r2SCAN+rVV10 predicts that the reaction SnCl4(g) → SnCl3* + Cl* (dissociative adsorption) at the two atoms of the upper terrace's last dimer (bare Si and bare Si) on H-covered Si(001)-(2×1) with rebonded SB step edges, apart from the reacting sites (4.73 nm² surface cell) (remark: a bare dimer is flat rather than buckled in some state) has a ΔZPE of reaction (separated reactants → product) of 0.03 eV.